Computed values

PBE run on lutetium(III) fluoride (11-20) in P-3m1, t_film = 5.8 Å finished: ionization potential = 8.28 eV
HSE06@PBE run on MgCaC4 (010) in Cm, t_film = 3.7 Å finished: computed minimum direct band gap = 4.773 eV
PBEsol run on magnesium silicon arsenide in P3m1 (remark: without LO-TO splitting) finished: highest Γ-point phonon frequency = 423 cm-1
r2SCAN run on WTa3C4 in Pm-3m finished: formation enthalpy = -0.48 eV atom⁻¹